Compound & Space group & System & Functional & Surface formation energy [J/m²] \\
\hline
SrCuF4(001) surface & No. 140 & outermost layer a half layer of Cu, subsurface 2 F & r2SCAN & 0.53 \\
Cs4PbO3(100) surface & No. 4 & outermost layer Cs, subsurface Cs and O & r2SCAN+rVV10 & 0.31 \\
CaAu5Zn(100) surface & No. 119 & outermost layer 2 Au, subsurface CaAuZn & r2SCAN & 0.99 \\
ScZn12(110) surface & No. 139 & outermost layer a half layer of Zn, subsurface 2 Zn and 2 Zn & r2SCAN & 1.27 \\
Ba5P4(010) surface & No. 62 & outermost layer P, subsurface 2 Ba & r2SCAN+rVV10 & 0.78 \\
NbVO5 & P4/nmm & (102) surface, ending in O (out of VO3) over O, half a plane of O, Nb, VO3, O, VO2 (out of VO3) and Nb & r2SCAN & 0.51 \\
ErMn2(10-10) surface & No. 194 & outermost layer Er2Mn, subsurface Mn & r2SCAN & 1.35 \\
ordered Hg0.5Cd0.5Te(112) surface & No. 115 & outermost layer HgCdTe2, subsurface HgCdTe2 & r2SCAN+rVV10 & 0.31 \\
V3Cr2Ga & P4/mmm & (100) surface, ending in half a plane of V over Cr2Ga & r2SCAN & 2.41 \\
RbBaTaS4(001) surface & No. 62 & outermost layer Ba, subsurface 2 S & r2SCAN+rVV10 & 0.36 \\
Sr2YIrO6 & P21/c & (10-1) surface, ending in O over O and O & r2SCAN & 1.39 \\
Ba3Mn2IrO9 & R-3m & (10-11) surface, ending in half a plane of BaO over Ba & r2SCAN & 0.78 \\
H5As3O10(111) surface & No. 2 & outermost layer H, subsurface a half layer of O, a half layer of O and O & r2SCAN+rVV10 & 0.46 \\
AgCdInSe3(010) surface & No. 8 & outermost layer AgCdInSe3, subsurface AgCdInSe3 & r2SCAN+rVV10 & 0.44 \\
LaPtZn3 & Cmcm & (101) surface, ending in Zn over LaPtZn & r2SCAN & 1.16 \\
Sr2GeN2(001) surface & No. 64 & outermost layer Ge, subsurface SrN & r2SCAN & 0.70 \\
TiS(0001) surface & No. 187 & outermost layer a half layer of S, subsurface Ti & r2SCAN & 1.96 \\
MgGa2SnN4 & I-42m & (101) surface, ending in half a plane of Mg over N & r2SCAN & 2.36 \\
La2AgBiS5(001) surface & No. 62 & outermost layer Ag, subsurface S & r2SCAN & 0.60 \\
Sc4BiS2(130) surface & No. 63 & outermost layer Bi, subsurface Sc & r2SCAN & 0.73 \\
RbCuCl3(100) surface & No. 15 & outermost layer RbCl, subsurface Cl & r2SCAN & 0.14 \\
perovskite MnVO3(120) surface & - & outermost layer O (out of MnO2), subsurface O, MnO (out of MnO2) and 2 V & r2SCAN & 0.82 \\
Zr2Si & I4/mcm & (101) surface, ending in Zr over Si & r2SCAN & 2.10 \\
RbBa4Sb3O(112) surface & No. 140 & outermost layer a half layer of Rb2O2, subsurface Ba & r2SCAN+rVV10 & 0.50 \\
LiSrN & P42/mmc & (100) surface, ending in half a plane of Sr2N over Li2N & r2SCAN & 0.86 \\
SrHo2S4(100) surface & No. 62 & outermost layer Sr, subsurface S & r2SCAN & 0.67 \\
Bi4Ru2O11 & P-1 & (010) surface, ending in BiO over O and Bi & r2SCAN & 0.60 \\
CoSi2(100) surface & No. 64 & outermost layer a half layer of Si, subsurface Co & r2SCAN & 2.37 \\
Gd3Zn11(001) surface & No. 71 & outermost layer Gd, subsurface 2 Zn & r2SCAN & 1.27 \\
ordered Hf0.5Zr0.5N(10-11) surface & No. 166 & outermost layer a half layer of Hf, subsurface N & r2SCAN & 2.31 \\
Magnéli phase V9O17(001) surface & - & outermost layer O, subsurface V2O, O and O & r2SCAN & 1.22 \\
Hf2N2S(101) surface & No. 71 & outermost layer Hf, subsurface N & r2SCAN & 1.50 \\